DFT results

Within r²SCAN+rVV10, a surface Ni atom (bonded to 4 Si, and to Cl of the adsorbate; 0.1 Å above the adsorbate-free surface's top heavy atom; one of 2 alike) beside intact adsorbed MoCl5 on bare NiSi(010), in the setting Pnma, whose b is the shortest axis (coverage 0.89 per nm²) (remark: the thin slab distorts; the surface is metastable, as it has a lower form; partly dissociated, with a bond stretched by over 18%; at best metastable, as a reacted form is lower) is found to have a minimum bond distance r_min(Ni–Si) of 2.24 angstrom, a longest Ni–Si bond length of 2.39 angstrom and an interatomic distance of the Ni-Cl bond (substrate to adsorbate) of 2.38 angstrom.